DFT results

[r2SCAN ΔSCF on r2SCAN+rVV10 geometries] hydroxylated (-111) surface of monoclinic ZrO2 with 4.5 bridging OH groups per nm², Zr atom (in C5H6OZr; bonded to O and 5 C, and to 3 O of the surface) of the adsorbed product of the step (O)2Zr(C5H5)(NMe2)* + H2O → (O)2Zr(C5H5)(OH)* + HNMe2 (earlier: ZrCp(NMe2)3 binds at O-H and loses NMe2 as HNMe2, then the grafted group loses NMe2 as HNMe2 to another O-H), surface coverage 0.75 nm⁻² (remark: its lab check passed, but had no case like this; the product may have lower forms; less sure for a transition metal in a compound): Zr 3d5/2 BE shift from the substrate signal = -0.25 eV, initial-state contribution to the substrate-referenced zirconium 3d5/2 binding-energy shift = -0.27 eV, Zr 3d5/2 XPS shift due to final-state effects, measured from the substrate's own peak = 0.02 eV
[PBEsol ΔSCF on r2SCAN+rVV10 geometries] dried amorphous SiO2, with strained, exposed Si and 1.4 free OH per nm², Zr atom (bonded to 4 Cl, and to O of the surface) of intact adsorbed ZrCl4, coverage 0.69 per nm² (remark: not checked against measurements; one small patch, and a learned potential made the glass; the surface is metastable, as it has a lower form; at best metastable, as a reacted form is lower; less sure for a transition metal in a compound): ΔBE(Zr 3d5/2) vs. gas-phase ZrCl4 (reference Zr bonded to 4 Cl) = -1.09 eV